First-principles data

compound & space group & theory & remark & theoretical absorption onset relative to the band gap [eV] & direct optical absorption onset E_onset at 10 μm⁻¹ [eV] & direct contribution to the absorption coefficient at 589 nm [per μm] & η_max of an ideal 0.5 μm thick solar cell (direct transitions only) [%] \\
\hline
thallium lanthanum samarium telluride (Tl3LaSm2Te6) & C2/m & r2SCAN+rVV10 shifted to the HSE06 gap & 4f levels left out & 1.29 & 2.91 & 0.016 & 5.6 \\
NaMn(CN)3 & R-3 & r2SCAN shifted to the HSE06 gap & - & 0.07 & 2.47 & 0.00 & 17.6 \\
YZn3As3 & Ama2 & r2SCAN shifted to the HSE06 gap & - & 1.05 & 2.18 & 6.0 & 8.7 \\
AcZnGeI & R-3m & r2SCAN+rVV10 shifted to the HSE06 gap & - & 0.54 & 1.95 & 28 & 17.3 \\
defect stannite zinc indium selenide & - & r2SCAN+rVV10 shifted to the HSE06 gap & - & 0.05 & 3.02 & 2.8 & 24.5 \\
CaZn2Sb2 & P-3m1 & r2SCAN+rVV10 shifted to the HSE06 gap & - & 0.59 & 2.15 & 8.5 & 10.8 \\
AuGa5Te8 & C2 & r2SCAN+rVV10 shifted to the HSE06 gap & - & 0.82 & 1.90 & 18 & 12.2 \\
potassium lithium copper fluoride (KLi2CuF8) & P-1 & r2SCAN shifted to the HSE06 gap & - & 0.06 & 2.48 & 2.4 & 22.9 \\
CaCeAc2P4 & P2/m & r2SCAN+rVV10 shifted to the HSE06 gap & - & 0.09 & 1.00 & 34 & 9.7 \\
rubidium bismuth antimonide (Rb6BiSb) & P-6m2 & r2SCAN+rVV10 shifted to the HSE06 gap & - & 0.21 & 1.69 & 26 & 10.6 \\
CdZnO2 & Cm & r2SCAN shifted to the HSE06 gap & - & 0.25 & 2.40 & 8.1 & 26.7 \\
LiCuGeF6 & P-31c & r2SCAN shifted to the HSE06 gap & - & 0.24 & 4.41 & 0.00 & 6.5 \\